First-principles data

Compound  Functional  Remark  Ledge-diffusion hop rate per path along the step bottom at 400 °C [s⁻¹]
a single Mg adatom at an A step (with a square microfacet) of Ti(0001)  transition-state theory on RPBE with PBEsol's prefactor  the same calculation in r2SCAN+rVV10 missed its lab check on barriers; only a scale, as the barrier is under 3 kT  2.8e+11